Relaxed structures from a DFT study of W substituting for Si at the (101) twin boundary in MnP-type NiSi

They can include metastable forms and reference structures, such as a clean host or a free molecule. Learned potentials proposed many of the starting structures, and made any amorphous part.

A periodic cell (Ni112Si111W), relaxed in r2SCAN with the first 40 atoms held:
224
Lattice="6.6893 7.5588 0 -6.6893 7.5588 0 0 0 26.6576" pbc="T T T"
Si -4.18 5.128 0.208
Si 2.509 5.129 0.208
Si -0.836 4.463 0.3
Ni -2.244 6.385 0.345
Ni 0.572 6.385 0.345
Ni 4.445 6.385 0.345
Si -0.836 12.023 0.3
Ni 0.572 13.943 0.345
Ni -2.636 4.137 1.7
Ni 0.964 4.137 1.699
Ni -2.636 11.696 1.7
Ni 0.964 11.696 1.699
Si 0.841 1.821 1.822
Ni -4.182 7.773 1.778
Ni 2.507 7.773 1.778
Si -2.514 9.378 1.822
Si 0.841 9.38 1.822
Si 4.175 9.378 1.822
Ni -0.835 7.816 1.908
Ni 5.854 7.816 1.908
Ni -0.835 4.036 24.75
Ni -0.835 11.595 24.75
Si -2.514 5.599 24.836
Si 0.841 5.6 24.835
Si 4.175 5.599 24.836
Si 0.841 13.159 24.835
Ni 2.507 3.994 24.88
Ni 2.507 11.553 24.88
Ni -5.725 7.917 24.958
Ni -2.636 7.916 24.958
Ni 0.964 7.916 24.958
Ni 4.053 7.916 24.958
Ni -2.244 2.605 26.313
Ni 0.572 2.605 26.313
Ni -2.244 10.165 26.313
Ni 0.572 10.164 26.313
Si -0.836 8.243 26.357
Si 5.853 8.243 26.357
Si -4.18 8.908 26.449
Si 2.509 8.908 26.449
Si -2.508 6.303 2.585
Si 0.834 6.302 2.585
Si 4.184 6.304 2.584
Si 0.831 13.861 2.584
Si -0.835 4.368 3.19
Si -0.837 11.927 3.192
Si 2.508 4.404 3.317
Si 2.506 11.962 3.316
Si -4.183 8.861 3.826
Si 2.508 8.863 3.826
Si -0.835 1.304 3.882
Si -0.838 8.862 3.884
Ni -2.505 2.867 4.025
Ni 0.833 2.868 4.027
Ni -2.508 10.423 4.028
Ni 0.83 10.425 4.025
Ni -4.187 6.61 4.134
Ni -0.836 6.575 4.135
Ni 2.509 6.61 4.135
Ni -0.836 14.135 4.136
Ni -0.832 4.37 5.496
Ni 2.513 4.371 5.549
Ni -5.848 8.219 5.458
Ni -2.517 8.216 5.453
Ni 0.844 8.22 5.456
Ni 4.178 8.216 5.45
Ni -0.834 11.928 5.493
Ni 2.502 11.931 5.547
Si 4.19 5.948 5.685
Si -2.509 5.952 5.674
Si 0.839 5.961 5.69
Si 0.826 13.516 5.699
Si -2.508 2.861 6.286
Si 0.838 2.866 6.298
Si -2.5 10.417 6.297
Si 0.824 10.425 6.3
Si -0.834 0.941 7.021
Si -4.191 8.494 7.031
Si -0.832 8.499 7.022
Si 2.512 8.494 7.024
Si -0.835 5.412 7.604
Si -0.843 12.941 7.646
Si -4.175 5.415 7.651
Si 2.497 5.411 7.656
Ni -5.872 6.987 7.816
Ni -2.503 7.004 7.78
Ni 0.832 6.998 7.825
Ni 4.19 6.992 7.773
Ni -0.845 3.143 7.856
Ni 2.516 3.139 7.875
Ni -0.847 10.689 7.873
Ni 2.517 10.701 7.864
Ni 4.156 4.731 9.192
Ni -2.464 4.756 9.181
Ni 0.782 4.793 9.187
Ni 0.854 12.342 9.181
Ni -4.241 8.48 9.295
Ni -0.827 8.505 9.312
Ni 2.554 8.473 9.286
Ni 5.861 8.48 9.301
Si 0.813 2.509 9.433
Si 0.881 10.032 9.428
Si -2.55 10.031 9.522
Si 4.2 10.059 9.482
Si 4.196 6.914 10.007
Si -2.504 6.995 10.007
Si -5.873 6.96 10.136
Si 0.817 7.047 10.143
Si -4.11 5.13 10.71
Si 2.432 5.108 10.711
Si -0.846 12.543 10.738
Si -0.846 5.051 10.777
Ni 0.844 3.532 11.423
Ni 1.055 11.176 11.381
Si -0.849 1.965 11.512
Ni -2.543 3.564 11.54
Si -4.225 9.489 11.512
Si 2.548 9.479 11.496
W -0.831 9.787 11.531
Ni -4.052 7.216 11.637
Ni 2.641 7.205 11.625
Ni 5.724 7.178 11.634
Ni -2.726 11.204 11.588
Ni -0.988 7.234 11.651
Ni -4.385 4.988 12.999
Ni -0.578 4.951 12.998
Ni 2.195 4.986 12.994
Si -5.865 6.843 13.045
Si 0.818 6.904 13.017
Ni -0.586 12.449 12.957
Si -2.485 6.245 13.146
Si 4.171 6.185 13.124
Si 4.191 10.013 13.542
Si 0.825 3.099 13.635
Si -2.555 9.964 13.555
Si 0.853 10.63 13.575
Ni -0.579 1.171 13.675
Ni -4.487 8.726 13.69
Ni -0.623 8.719 13.694
Ni 2.268 8.723 13.669
Ni -0.964 3.421 15.041
Ni 2.629 3.42 15.03
Ni -0.944 10.965 15.029
Ni 2.615 10.979 15.023
Ni 4.195 7.329 15.108
Ni -2.497 7.356 15.134
Si -0.836 13.273 15.133
Si -0.843 5.734 15.167
Si 2.508 5.743 15.159
Si -4.174 5.754 15.156
Ni -5.876 7.298 15.246
Ni 0.824 7.307 15.234
Si -0.839 1.261 15.918
Si -4.195 8.807 15.923
Si -0.828 8.818 15.95
Si 2.509 8.805 15.908
Si 0.834 3.19 16.532
Si 0.839 10.739 16.532
Si -2.521 3.156 16.642
Si -2.503 10.713 16.639
Si -2.511 6.258 17.17
Si 0.837 6.254 17.212
Si 4.188 6.251 17.159
Si 0.828 13.815 17.22
Ni -0.836 4.691 17.361
Ni 2.509 4.69 17.353
Ni -0.828 12.245 17.362
Ni 2.498 12.253 17.357
Ni 0.827 0.982 17.474
Ni -2.514 8.512 17.474
Ni 0.849 8.537 17.48
Ni 4.178 8.505 17.461
Ni 0.831 3.194 18.835
Ni -4.181 6.907 18.788
Ni -0.84 6.903 18.794
Ni 2.516 6.902 18.787
Ni 5.841 6.904 18.794
Ni 0.837 10.751 18.838
Ni -2.512 3.197 18.872
Ni -2.51 10.752 18.873
Si -0.842 1.606 19.025
Si -4.189 9.173 19.014
Si -0.834 9.163 19.025
Si 2.511 9.169 19.017
Si -0.835 4.699 19.633
Si 2.507 4.702 19.624
Si -0.835 12.257 19.632
Si 2.504 12.266 19.627
Si -5.861 6.634 20.359
Si -2.507 6.629 20.363
Si 0.836 6.632 20.359
Si 4.181 6.624 20.365
Si 0.834 2.169 20.967
Si -2.508 9.718 20.979
Si 0.837 9.727 20.968
Si 4.181 9.722 20.979
Ni -4.183 8.138 21.116
Ni 2.51 8.137 21.118
Ni -2.515 4.429 21.203
Ni 0.842 4.43 21.2
Ni -0.834 8.139 21.156
Ni 5.853 8.141 21.158
Ni -2.515 11.983 21.205
Ni 0.841 11.988 21.199
Ni -0.837 2.792 22.52
Ni -0.836 10.349 22.519
Ni -4.184 10.385 22.526
Ni 2.506 10.386 22.526
Ni -5.861 6.642 22.631
Ni -2.505 6.641 22.631
Ni 0.831 6.641 22.63
Ni 4.185 6.641 22.632
Si -4.183 5.08 22.829
Si -0.837 5.079 22.773
Si 2.508 5.078 22.829
Si -0.837 12.636 22.773
Si -4.182 8.179 23.343
Si 2.507 8.18 23.344
Si -0.836 8.144 23.464
Si 5.853 8.146 23.465
Si 0.832 2.522 24.073
Si -2.506 10.081 24.073
Si 0.832 10.08 24.073
Si 4.183 10.082 24.074

A periodic cell (Ni112Si111W), relaxed in r2SCAN with the first 40 atoms held:
224
Lattice="6.6893 7.5588 0 -6.6893 7.5588 0 0 0 26.6576" pbc="T T T"
Si -4.18 5.128 0.208
Si 2.509 5.129 0.208
Si -0.836 4.463 0.3
Ni -2.244 6.385 0.345
Ni 0.572 6.385 0.345
Ni 4.445 6.385 0.345
Si -0.836 12.023 0.3
Ni 0.572 13.943 0.345
Ni -2.636 4.137 1.7
Ni 0.964 4.137 1.699
Ni -2.636 11.696 1.7
Ni 0.964 11.696 1.699
Si 0.841 1.821 1.822
Ni -4.182 7.773 1.778
Ni 2.507 7.773 1.778
Si -2.514 9.378 1.822
Si 0.841 9.38 1.822
Si 4.175 9.378 1.822
Ni -0.835 7.816 1.908
Ni 5.854 7.816 1.908
Ni -0.835 4.036 24.75
Ni -0.835 11.595 24.75
Si -2.514 5.599 24.836
Si 0.841 5.6 24.835
Si 4.175 5.599 24.836
Si 0.841 13.159 24.835
Ni 2.507 3.994 24.88
Ni 2.507 11.553 24.88
Ni -5.725 7.917 24.958
Ni -2.636 7.916 24.958
Ni 0.964 7.916 24.958
Ni 4.053 7.916 24.958
Ni -2.244 2.605 26.313
Ni 0.572 2.605 26.313
Ni -2.244 10.165 26.313
Ni 0.572 10.164 26.313
Si -0.836 8.243 26.357
Si 5.853 8.243 26.357
Si -4.18 8.908 26.449
Si 2.509 8.908 26.449
Si -2.505 6.303 2.585
Si 0.832 6.302 2.583
Si 4.183 6.303 2.584
Si 0.83 13.861 2.585
Si -0.835 4.368 3.195
Si -0.837 11.928 3.196
Si 2.508 4.404 3.313
Si 2.507 11.963 3.312
Si -4.182 8.863 3.828
Si 2.506 8.863 3.826
Si -0.838 1.304 3.882
Si -0.835 8.862 3.882
Ni -2.505 2.867 4.025
Ni 0.829 2.866 4.025
Ni -2.503 10.424 4.027
Ni 0.828 10.427 4.027
Ni -4.183 6.612 4.13
Ni -0.833 6.575 4.14
Ni 2.505 6.611 4.13
Ni -0.839 14.133 4.141
Ni -0.829 4.373 5.506
Ni 2.508 4.37 5.536
Ni -5.849 8.221 5.456
Ni -2.51 8.216 5.452
Ni 0.843 8.219 5.458
Ni 4.174 8.216 5.451
Ni -0.837 11.93 5.509
Ni 2.506 11.927 5.538
Si 4.175 5.949 5.685
Si -2.506 5.952 5.674
Si 0.845 5.957 5.699
Si 0.834 13.52 5.69
Si -2.504 2.861 6.287
Si 0.841 2.865 6.301
Si -2.513 10.416 6.297
Si 0.827 10.425 6.298
Si -4.186 8.505 7.026
Si -0.826 8.488 7.027
Si 2.506 8.506 7.025
Si 5.85 8.49 7.02
Si -4.185 5.42 7.618
Si -0.846 5.409 7.637
Si -0.828 12.962 7.643
Si 2.511 5.39 7.66
Ni -5.856 6.998 7.825
Ni -2.516 7.005 7.78
Ni 0.849 6.987 7.816
Ni 4.17 6.993 7.773
Ni -0.847 3.141 7.86
Ni 2.516 3.134 7.876
Ni -0.847 10.694 7.871
Ni 2.514 10.705 7.861
Ni -2.549 4.757 9.181
Ni 0.815 4.785 9.181
Ni -2.481 12.291 9.192
Ni 0.886 12.353 9.188
Ni -4.19 8.505 9.311
Ni -0.777 8.481 9.295
Ni 2.501 8.481 9.301
Ni 5.807 8.473 9.286
Si 0.79 2.474 9.427
Si 0.857 10.068 9.434
Si -2.468 10.031 9.523
Si 4.162 10.06 9.482
Si 4.166 6.915 10.007
Si -2.513 6.995 10.007
Si -5.837 7.047 10.143
Si 0.854 6.961 10.136
Si 2.517 4.983 10.737
Si -0.907 5.132 10.71
Si -0.761 12.668 10.713
Si -4.171 5.05 10.776
Ni 0.614 3.616 11.381
Ni 0.826 11.092 11.423
Si -0.878 1.92 11.497
Ni -2.474 3.564 11.54
Si -0.794 9.49 11.512
Si 2.519 9.526 11.513
W -4.189 9.786 11.53
Ni -4.031 7.234 11.65
Ni -0.966 7.218 11.638
Ni 2.636 7.178 11.634
Ni 5.72 7.206 11.626
Ni -2.294 11.205 11.588
Ni 2.257 4.891 12.957
Ni -0.635 4.989 12.999
Si 0.846 6.844 13.045
Si -5.836 6.904 13.017
Ni -0.524 12.546 12.995
Ni 2.248 12.51 12.998
Si -2.535 6.247 13.147
Si 4.188 6.186 13.124
Si 4.17 10.014 13.542
Si 0.818 3.071 13.575
Si -2.464 9.966 13.555
Si 0.848 10.658 13.635
Ni -0.596 1.164 13.67
Ni -4.395 8.72 13.694
Ni -0.532 8.728 13.689
Ni 2.251 8.73 13.675
Ni -0.945 3.42 15.021
Ni 2.615 3.406 15.031
Ni -0.957 10.98 15.029
Ni 2.635 10.98 15.042
Si 2.505 5.715 15.133
Ni 4.165 7.329 15.108
Ni -2.522 7.357 15.134
Si -4.177 5.735 15.167
Si -0.846 5.754 15.157
Ni -5.844 7.307 15.234
Ni 0.856 7.298 15.246
Si -0.839 13.302 15.159
Si -0.837 1.247 15.908
Si -0.822 8.808 15.923
Si 2.512 8.82 15.919
Si -4.19 8.818 15.95
Si 0.831 3.18 16.532
Si 0.837 10.749 16.531
Si -2.494 3.156 16.642
Si -2.513 10.713 16.639
Si -2.506 6.258 17.169
Si 0.844 6.256 17.22
Si 4.174 6.251 17.158
Si 0.834 13.813 17.212
Ni -0.825 4.694 17.357
Ni 2.501 4.687 17.361
Ni -0.835 12.249 17.352
Ni 2.508 12.251 17.361
Ni 0.821 0.979 17.481
Ni -2.501 8.512 17.474
Ni 0.843 8.541 17.474
Ni 4.187 8.505 17.462
Ni 0.83 3.192 18.838
Ni -4.18 6.906 18.79
Ni -0.839 6.903 18.792
Ni 2.518 6.907 18.79
Ni 5.843 6.899 18.791
Ni 0.836 10.753 18.835
Ni -2.505 3.197 18.872
Ni -2.508 10.752 18.872
Si -0.841 1.602 19.031
Si -4.185 9.171 19.012
Si -0.832 9.165 19.028
Si 2.511 9.173 19.012
Si -0.832 4.701 19.632
Si 2.507 4.704 19.627
Si -0.835 12.256 19.629
Si 2.506 12.263 19.628
Si -5.86 6.633 20.359
Si -2.505 6.63 20.363
Si 0.836 6.634 20.359
Si 4.184 6.625 20.365
Si 0.835 2.168 20.968
Si -2.506 9.719 20.979
Si 0.837 9.728 20.967
Si 4.183 9.722 20.98
Ni -4.182 8.137 21.115
Ni 2.509 8.14 21.117
Ni -2.513 4.429 21.203
Ni 0.843 4.429 21.199
Ni -0.833 8.14 21.158
Ni 5.854 8.139 21.16
Ni -2.513 11.983 21.204
Ni 0.842 11.989 21.2
Ni -0.837 2.792 22.52
Ni -0.835 10.35 22.52
Ni -4.183 10.385 22.525
Ni 2.507 10.386 22.525
Ni -5.86 6.642 22.631
Ni -2.504 6.641 22.631
Ni 0.832 6.642 22.631
Ni 4.184 6.641 22.632
Si -4.182 5.08 22.829
Si -0.836 5.079 22.773
Si 2.508 5.078 22.829
Si -0.837 12.637 22.773
Si -4.182 8.179 23.342
Si 2.507 8.18 23.343
Si -0.836 8.144 23.465
Si 5.853 8.145 23.466
Si 0.832 2.522 24.073
Si -2.506 10.081 24.073
Si 0.832 10.08 24.073
Si 4.183 10.082 24.074

A periodic cell (Ni112Si111W), relaxed in r2SCAN with the first 40 atoms held:
224
Lattice="6.6893 7.5588 0 -6.6893 7.5588 0 0 0 26.6576" pbc="T T T"
Si -4.18 5.128 0.208
Si 2.509 5.129 0.208
Si -0.836 4.463 0.3
Ni -2.244 6.385 0.345
Ni 0.572 6.385 0.345
Ni 4.445 6.385 0.345
Si -0.836 12.023 0.3
Ni 0.572 13.943 0.345
Ni -2.636 4.137 1.7
Ni 0.964 4.137 1.699
Ni -2.636 11.696 1.7
Ni 0.964 11.696 1.699
Si 0.841 1.821 1.822
Ni -4.182 7.773 1.778
Ni 2.507 7.773 1.778
Si -2.514 9.378 1.822
Si 0.841 9.38 1.822
Si 4.175 9.378 1.822
Ni -0.835 7.816 1.908
Ni 5.854 7.816 1.908
Ni -0.835 4.036 24.75
Ni -0.835 11.595 24.75
Si -2.514 5.599 24.836
Si 0.841 5.6 24.835
Si 4.175 5.599 24.836
Si 0.841 13.159 24.835
Ni 2.507 3.994 24.88
Ni 2.507 11.553 24.88
Ni -5.725 7.917 24.958
Ni -2.636 7.916 24.958
Ni 0.964 7.916 24.958
Ni 4.053 7.916 24.958
Ni -2.244 2.605 26.313
Ni 0.572 2.605 26.313
Ni -2.244 10.165 26.313
Ni 0.572 10.164 26.313
Si -0.836 8.243 26.357
Si 5.853 8.243 26.357
Si -4.18 8.908 26.449
Si 2.509 8.908 26.449
Si -2.504 6.304 2.584
Si 0.831 6.302 2.586
Si 4.18 6.304 2.584
Si 0.832 13.862 2.582
Si -0.838 4.369 3.197
Si -0.838 11.928 3.189
Si 2.509 4.404 3.317
Si 2.509 11.963 3.312
Si -4.18 8.864 3.824
Si 2.506 8.861 3.829
Si -0.839 1.305 3.881
Si -0.836 8.861 3.885
Ni -2.508 2.866 4.027
Ni 0.83 2.869 4.023
Ni -2.503 10.425 4.026
Ni 0.83 10.427 4.022
Ni -4.182 6.611 4.128
Ni -0.837 6.575 4.143
Ni 2.506 6.611 4.137
Ni -0.838 14.134 4.134
Ni -5.847 8.219 5.445
Ni -0.838 4.376 5.507
Ni 2.511 4.376 5.546
Ni -2.516 8.218 5.459
Ni 0.841 8.213 5.456
Ni 4.177 8.217 5.459
Ni -0.835 11.923 5.495
Ni 2.508 11.922 5.537
Si -2.515 5.955 5.685
Si 0.835 5.958 5.704
Si 4.189 5.955 5.684
Si 0.835 13.508 5.673
Si -2.507 2.864 6.299
Si 0.833 2.869 6.285
Si -2.506 10.423 6.298
Si 0.832 10.411 6.29
Si -0.831 0.944 7.016
Si -4.187 8.509 7.021
Si -0.836 8.48 7.029
Si 2.506 8.486 7.033
Si -4.184 5.392 7.643
Si -0.841 5.41 7.644
Si -0.838 12.943 7.63
Si 2.509 5.418 7.656
Ni -5.857 6.987 7.765
Ni -2.529 6.991 7.807
Ni 0.833 6.98 7.838
Ni 4.198 6.991 7.806
Ni -0.826 3.149 7.859
Ni 2.494 3.152 7.864
Ni -0.832 10.685 7.865
Ni 2.501 10.687 7.869
Ni -2.503 4.779 9.187
Ni 0.834 4.785 9.213
Ni 4.177 4.78 9.187
Ni 0.835 12.282 9.186
Ni -0.788 0.955 9.286
Ni -4.23 8.514 9.287
Ni -0.846 8.48 9.295
Ni 2.518 8.481 9.295
Si -2.521 10.041 9.426
Si 4.192 10.041 9.426
Si 0.835 2.558 9.528
Si 0.835 10.026 9.481
Si -5.856 6.928 9.992
Si -2.604 6.997 10.079
Si 0.834 6.975 10.143
Si 4.276 6.997 10.079
Si -4.191 5.046 10.74
Si -0.827 12.606 10.74
Si -0.85 5.076 10.78
Si 2.521 5.076 10.779
Ni -2.536 3.527 11.403
Ni -2.484 11.085 11.403
Si -0.827 2.003 11.512
Si -0.858 9.514 11.499
Si 2.527 9.514 11.499
Si -4.194 9.561 11.512
Ni 0.834 11.093 11.527
Ni 0.834 3.676 11.582
Ni -4.348 7.229 11.629
Ni -0.911 7.242 11.568
Ni 2.581 7.242 11.568
Ni 6.017 7.229 11.63
Ni -3.964 4.915 12.984
Ni -1.259 4.939 13.006
Ni 2.929 4.939 13.006
W 0.835 6.256 12.995
Ni -1.055 12.475 12.984
Si -2.586 6.857 13.071
Si 4.256 6.857 13.071
Si 0.835 13.8 13.139
Si 0.836 2.518 13.541
Si 0.836 9.98 13.504
Si -2.551 3.028 13.612
Si -2.468 10.586 13.612
Ni -1.055 1.192 13.679
Ni -1.04 8.647 13.678
Ni 2.713 8.648 13.678
Ni -3.964 8.751 13.68
Ni -0.746 3.436 15.036
Ni 2.418 3.436 15.037
Ni -0.682 10.942 15.027
Ni 2.353 10.942 15.028
Si -0.861 5.768 15.126
Si 2.53 5.769 15.126
Ni -5.855 7.339 15.138
Ni 0.834 7.328 15.139
Si -4.211 5.708 15.154
Si -0.809 13.267 15.155
Ni -2.574 7.315 15.255
Ni 4.244 7.315 15.256
Si -0.821 1.285 15.927
Si -4.196 8.844 15.928
Si -0.848 8.793 15.924
Si 2.52 8.792 15.925
Si -2.529 3.19 16.526
Si -2.487 10.749 16.527
Si 0.835 3.18 16.632
Si 0.835 10.695 16.66
Si 0.835 6.243 17.198
Si -2.522 6.258 17.216
Si 4.194 6.258 17.216
Si 0.836 13.819 17.184
Ni -0.855 4.704 17.344
Ni 2.526 4.705 17.343
Ni -0.836 12.244 17.364
Ni 2.509 12.244 17.364
Ni 0.835 0.963 17.474
Ni -2.514 8.543 17.473
Ni 0.834 8.487 17.465
Ni 4.19 8.543 17.472
Ni -2.513 3.195 18.833
Ni -4.186 6.912 18.793
Ni -0.841 6.902 18.795
Ni 2.512 6.905 18.791
Ni 5.856 6.909 18.797
Ni -2.506 10.755 18.833
Ni 0.833 3.2 18.872
Ni 0.834 10.752 18.878
Si -0.839 1.612 19.029
Si -4.181 9.179 19.016
Si -0.839 9.161 19.023
Si 2.508 9.168 19.01
Si -0.842 4.698 19.626
Si 2.513 4.703 19.621
Si -0.837 12.26 19.634
Si 2.509 12.266 19.63
Si -5.857 6.629 20.366
Si -2.508 6.634 20.364
Si 0.832 6.63 20.36
Si 4.184 6.634 20.364
Si 0.836 2.166 20.979
Si -2.506 9.729 20.968
Si 0.836 9.719 20.978
Si 4.182 9.729 20.968
Ni -4.181 8.141 21.117
Ni 2.51 8.139 21.117
Ni -2.515 4.43 21.199
Ni 0.842 4.429 21.2
Ni -0.837 8.14 21.159
Ni 5.854 8.142 21.159
Ni -2.513 11.99 21.199
Ni 0.842 11.988 21.206
Ni -0.839 2.792 22.52
Ni -4.18 10.387 22.525
Ni -0.838 10.351 22.52
Ni 2.507 10.386 22.525
Ni -5.859 6.642 22.632
Ni -2.505 6.641 22.633
Ni 0.831 6.641 22.629
Ni 4.185 6.641 22.633
Si -4.181 5.079 22.831
Si -0.837 5.078 22.772
Si 2.508 5.079 22.828
Si -0.837 12.638 22.775
Si -4.181 8.181 23.344
Si 2.509 8.18 23.343
Si -0.837 8.144 23.465
Si 5.852 8.145 23.466
Si 0.832 2.522 24.073
Si -2.506 10.081 24.074
Si 0.832 10.081 24.074
Si 4.183 10.081 24.073

A periodic cell (Ni112Si111W), relaxed in r2SCAN with the first 40 atoms held:
224
Lattice="6.6893 7.5588 0 -6.6893 7.5588 0 0 0 26.6576" pbc="T T T"
Si -4.18 5.128 0.208
Si 2.509 5.129 0.208
Si -0.836 4.463 0.3
Ni -2.244 6.385 0.345
Ni 0.572 6.385 0.345
Ni 4.445 6.385 0.345
Si -0.836 12.023 0.3
Ni 0.572 13.943 0.345
Ni -2.636 4.137 1.7
Ni 0.964 4.137 1.699
Ni -2.636 11.696 1.7
Ni 0.964 11.696 1.699
Si 0.841 1.821 1.822
Ni -4.182 7.773 1.778
Ni 2.507 7.773 1.778
Si -2.514 9.378 1.822
Si 0.841 9.38 1.822
Si 4.175 9.378 1.822
Ni -0.835 7.816 1.908
Ni 5.854 7.816 1.908
Ni -0.835 4.036 24.75
Ni -0.835 11.595 24.75
Si -2.514 5.599 24.836
Si 0.841 5.6 24.835
Si 4.175 5.599 24.836
Si 0.841 13.159 24.835
Ni 2.507 3.994 24.88
Ni 2.507 11.553 24.88
Ni -5.725 7.917 24.958
Ni -2.636 7.916 24.958
Ni 0.964 7.916 24.958
Ni 4.053 7.916 24.958
Ni -2.244 2.605 26.313
Ni 0.572 2.605 26.313
Ni -2.244 10.165 26.313
Ni 0.572 10.164 26.313
Si -0.836 8.243 26.357
Si 5.853 8.243 26.357
Si -4.18 8.908 26.449
Si 2.509 8.908 26.449
Si -2.503 6.302 2.585
Si 0.831 6.298 2.586
Si 4.179 6.302 2.585
Si 0.831 13.86 2.585
Si -0.837 4.362 3.199
Si -0.836 11.924 3.189
Si 2.508 4.396 3.32
Si 2.507 11.96 3.312
Si -4.18 8.86 3.83
Si 2.506 8.852 3.828
Si -0.84 1.3 3.886
Si -0.836 8.852 3.885
Ni -2.511 2.859 4.029
Ni 0.829 2.863 4.03
Ni -2.5 10.417 4.028
Ni 0.83 10.416 4.021
Ni -4.18 6.607 4.129
Ni -0.833 6.566 4.144
Ni 2.502 6.601 4.137
Ni -0.84 14.13 4.135
Ni -0.834 4.358 5.51
Ni -5.848 8.212 5.455
Ni -2.51 8.199 5.456
Ni 0.842 8.191 5.462
Ni 4.172 8.199 5.456
Ni -0.83 11.912 5.495
Ni 2.503 11.91 5.538
Ni 2.508 4.357 5.551
Si -2.511 5.933 5.673
Si 0.836 5.943 5.714
Si 4.185 5.932 5.672
Si 0.836 13.513 5.68
Si 0.834 2.852 6.305
Si -2.487 10.399 6.299
Si 0.832 10.39 6.282
Si 4.164 10.399 6.299
Si -4.187 8.488 7.027
Si -0.826 8.459 7.035
Si 2.499 8.466 7.039
Si 5.859 8.483 7.022
Si -4.219 5.38 7.628
Si -0.803 12.93 7.612
Si -0.865 5.378 7.655
Si 2.537 5.384 7.669
Ni -5.857 6.98 7.833
Ni -2.533 6.964 7.775
Ni 4.204 6.964 7.775
Ni -0.865 3.114 7.859
Ni 2.537 3.116 7.864
Ni 0.835 6.949 7.895
Ni -0.804 10.659 7.867
Ni 2.473 10.663 7.87
Ni 0.834 4.703 9.098
Ni -2.599 4.715 9.179
Ni -2.412 12.273 9.18
Ni 0.832 12.304 9.204
Ni -0.849 8.428 9.31
Ni 2.522 8.43 9.31
Ni -4.181 8.486 9.307
Ni 5.853 8.486 9.307
Si 0.836 2.464 9.437
Si -2.488 10.033 9.488
Si 0.835 9.956 9.484
Si 4.161 10.035 9.487
Si -2.523 6.925 9.999
Si 4.196 6.925 10
Si -5.854 6.99 10.147
W 0.841 6.74 10.443
Si -0.946 4.992 10.699
Si 2.62 4.987 10.698
Si -4.225 5.054 10.774
Si -0.792 12.615 10.777
Ni 0.835 3.62 11.375
Ni 0.835 11.061 11.442
Si -0.845 2.006 11.502
Si -0.836 9.504 11.501
Si 2.509 9.507 11.502
Si -4.173 9.566 11.502
Ni -2.548 3.576 11.565
Ni -4.033 7.221 11.644
Ni 5.705 7.222 11.646
Ni -2.468 11.134 11.566
Ni -1.162 7.245 11.743
Ni 2.839 7.248 11.747
Ni -0.552 5.01 12.96
Ni 2.223 5.011 12.959
Si -5.853 6.916 13.016
Ni -0.514 12.513 13.012
Ni 2.188 12.513 13.011
Si 0.837 6.973 13.051
Si -2.566 6.106 13.163
Si 4.238 6.104 13.164
Si -2.511 9.971 13.55
Si 4.184 9.971 13.549
Si 0.836 3.148 13.603
Ni -0.54 1.223 13.663
Ni -4.477 8.782 13.663
Ni -0.575 8.772 13.711
Ni 2.247 8.773 13.712
Si 0.836 10.658 13.668
Ni -0.958 3.455 15.016
Ni 2.631 3.453 15.018
Ni -0.974 11.001 15.047
Ni 2.646 11.001 15.048
Si 2.509 5.767 15.15
Ni -2.518 7.362 15.096
Ni 4.189 7.362 15.096
Si -4.187 5.757 15.172
Si -0.839 5.767 15.15
Ni -5.854 7.324 15.234
Si -0.832 13.315 15.174
Ni 0.836 7.33 15.251
Si -0.829 1.284 15.905
Si -4.188 8.841 15.905
Si -0.846 8.838 15.94
Si 2.519 8.838 15.941
Si 0.836 3.22 16.519
Si 0.836 10.772 16.525
Si -2.492 3.181 16.649
Si -2.522 10.739 16.649
Si -2.508 6.286 17.161
Si 0.836 6.282 17.225
Si 4.182 6.286 17.161
Si 0.836 13.842 17.221
Ni -0.83 4.722 17.355
Ni 2.504 4.722 17.354
Ni -0.835 12.275 17.356
Ni 2.508 12.276 17.356
Ni 0.835 1.012 17.464
Ni -2.521 8.532 17.469
Ni 4.197 8.533 17.469
Ni 0.836 8.565 17.474
Ni 0.834 3.217 18.83
Ni -4.178 6.928 18.788
Ni -0.845 6.927 18.791
Ni 2.516 6.93 18.787
Ni 5.849 6.925 18.792
Ni 0.833 10.772 18.831
Ni -2.505 3.218 18.877
Ni -2.513 10.777 18.877
Si -0.832 1.626 19.028
Si -4.188 9.193 19.015
Si -0.84 9.186 19.024
Si 2.51 9.195 19.01
Si -0.833 4.722 19.63
Si 2.505 4.727 19.625
Si -0.833 12.277 19.63
Si 2.505 12.282 19.626
Si -5.857 6.647 20.361
Si -2.508 6.644 20.364
Si 4.185 6.644 20.364
Si 0.833 6.652 20.358
Si 0.836 2.186 20.966
Si -2.508 9.735 20.979
Si 0.836 9.743 20.964
Si 4.183 9.735 20.979
Ni -4.183 8.154 21.115
Ni 2.509 8.154 21.113
Ni -2.514 4.441 21.202
Ni 0.843 4.446 21.197
Ni -0.835 8.154 21.154
Ni 5.856 8.155 21.156
Ni -2.515 12 21.202
Ni 0.842 12.002 21.2
Ni -0.836 2.799 22.519
Ni 2.506 2.834 22.525
Ni -0.836 10.357 22.518
Ni 2.506 10.393 22.524
Ni -5.86 6.649 22.633
Ni -2.505 6.648 22.631
Ni 0.83 6.65 22.631
Ni 4.185 6.649 22.631
Si -4.182 5.085 22.831
Si -0.836 5.085 22.775
Si 2.507 5.086 22.83
Si -0.837 12.643 22.775
Si -4.182 8.185 23.343
Si 2.508 8.185 23.342
Si -0.837 8.149 23.463
Si 5.853 8.15 23.465
Si 0.832 2.524 24.074
Si -2.506 10.084 24.074
Si 0.832 10.082 24.073
Si 4.183 10.084 24.074
